Computed values

Cs4 S4 Sn1 (P-43m)
functional: DFT (PBE)
bulk modulus B0: 11 GPa

wurtzite MgTe
functional: revPBE
bulk modulus B0: 32 GPa

Al1 N2 Y1 (P-6m2)
functional: DFT (PBEsol)
bulk modulus B0: 153 GPa

Cu1 O2 Pb1 (P4/mmm)
functional: MACE-MPA-0 (machine-learned potential)
bulk modulus B0: 103 GPa

lonsdaleite-type Sn
functional: DFT (PBE)
bulk modulus B0: 36 GPa
experimental value: Sn (I41/amd): bulk modulus = 53 GPa

Cd1 Li3 (Fm-3m)
functional: DFT (PBEsol)
bulk modulus B0: 25 GPa

NiW (P4/mmm)
functional: PET-OMat-S (machine-learned potential)
bulk modulus B0: 242 GPa

Nb1 O8 Ru3 (R-3)
functional: GFN1-xTB (tight binding)
bulk modulus B0: 145 GPa